Computed values

Within WC, SrZnSi2N4 [I-4] is found to have a hole conductivity effective mass (directional harmonic mean) of 1.583 m_0. SrSnSe2 [Cm] was studied in r2SCAN-L, where its hole conductivity effective mass (directional harmonic mean) equals 0.166 m_0.